We ran PET-OMAD-S+D3(BJ) (machine-learned potential) on trigonal In3Ga5Te2Se2S4 (space group P3m1) and found that its incompressibility is 39 GPa.
When orthorhombic ordered Zn0.25Cd0.75As2 (space group C222) is calculated with PBEsol, the incompressibility is 47 GPa.
We ran SevenNet-l3i5 (machine-learned potential) on Ti6CN5 (space group P2/m) and found that its incompressibility is 285 GPa.
We ran PBEsol on bcc W and found that its incompressibility is 326 GPa. In experiments on it, the bulk modulus is 323 GPa (298 K).
When c-Si is calculated with GFN1-xTB (tight binding), the incompressibility is 84 GPa. In the lab, it shows a bulk modulus of 98.8 GPa (diamond).
We ran MACE-MPA-0 (machine-learned potential) on monoclinic TaP4 (space group C2/c) and found that its incompressibility is 118 GPa.
We ran PET-MAD-S 1.6 (machine-learned potential) on monoclinic Si7Ge3CSn3 (space group Cm) and found that its incompressibility is 75 GPa.
We ran PET-OMat-S (machine-learned potential) on rhombohedral PbSi3GeC5 (space group R3m) and found that its incompressibility is 163 GPa.
We ran SevenNet-l3i5 (machine-learned potential) on La9Pd2Pt4 (space group P1) and found that its incompressibility is 50 GPa.
We ran Stillinger-Weber (force field) on monoclinic Cd4TeSSe2 (space group Cm) and found that its incompressibility is 52 GPa.
We ran PET-OMat-S (machine-learned potential) on trigonal AuCuSn2 (space group P-3m1) and found that its incompressibility is 74 GPa.
When Cu2CdSnO4 (space group C2/m) is calculated with PBEsol, the incompressibility is 120 GPa.
When HfZr2CN2 (space group I4mm) is calculated with SevenNet-l3i5 (machine-learned potential), the incompressibility is 251 GPa.
We ran PBE on Al4Ni3Ag (space group R-3m) and found that its incompressibility is 130 GPa.
When cubic AlAs is calculated with r2SCAN+D3(BJ), the incompressibility is 79 GPa. As measured, it has a bulk modulus of 77 GPa (zincblende).
When rhombohedral AgAl6 (space group R-3) is calculated with PET-MAD-S 1.6 (machine-learned potential), the incompressibility is 92 GPa.